DFT results

When orthorhombic Sc7GeS5 in Cmcm is calculated with r2SCAN meta-GGA, the avg. Bader charge (Sc) is 1.50 e, the avg. Bader charge (Ge) is -2.27 e and the avg. Bader charge (S) is -1.65 e.